DFT results

tetragonal rubidium fluoroborate (I4_1/amd) / HSE06 / computed VBM–CBM gap: 10.2 eV
trigonal Ge2As2Te5 (P-3m1) / r2SCAN+rVV10 / cell volume per atom: 28 Å^3/atom
TiTa4C5 (I4/mmm) / r2SCAN / total magnetic moment per atom: 0.0 μ_B/atom
NaRu2P2 (I4/mmm) / r2SCAN / cell volume per atom: 16 Å^3/atom
tetragonal Si5B2S (I-42m) / PBE / cell volume per atom: 16 Å^3/atom
tetragonal Nb5Sb4 (I4/m) / PBE / elastic shear modulus: 53 GPa / E: 135 GPa
tetragonal barium zinc fluoride (I4_1/a) / r2SCAN+rVV10 / density ρ: 4.72 g cm⁻³ / energy above the convex hull of competing phases: 66 meV per atom / cohesive energy: 4.63 eV atom⁻¹
Y3O3ICl2 (C2/m) / r2SCAN+rVV10 / energy above the convex hull of competing phases: 25 meV per atom
orthorhombic BaMnSbAs (Imm2) / r2SCAN / E_form: -0.9 eV atom⁻¹
cubic NaLiSr2F6 (Fm-3m) / PBE / cell volume per atom: 13 Å^3/atom
tetragonal NaAg2SI (P4/mbm) / HSE06 / computed minimum vertical gap between the valence and conduction bands: 1.31 eV
triclinic BaV2(P2O7)2 (P-1) / r2SCAN+U (remark: the magnetic order is undecided) / maximum local moment m_max: 1.54 Bohr magnetons / saturation magnetization: 0.16 T / energy advantage of parallel spin alignment over the best alternative arrangement: 0.0 meV per magnetic atom
CaHBr (P4/nmm) / HSE06+D3 / computed VBM–CBM gap: 5.0 eV
CrNiP8 (P-31c) / PBE / total magnetic moment per atom: 0.0 μ_B/atom
Ti4N5 (P-1) / r2SCAN / cell volume per atom: 10 Å^3/atom
tetragonal TlBa2O3F (P4/nmm) / r2SCAN / E_form: -2.4 eV atom⁻¹